{"compound": "AlGaZnO4", "space_group": "R3m", "method": "r2SCAN meta-GGA", "lowest optical phonon at the zone centre (negative if imaginary) [cm⁻¹]": 107.2, "mean electronic relative permittivity": 3.619, "long-wavelength refractive index (mean over directions)": 1.902, "birefringence (extraordinary less ordinary index)": 0.025}
{"compound": "Ti4SnPN2", "space_group": "P-6m2", "method": "r2SCAN+SOC", "volume [Å³/atom]": 13.2}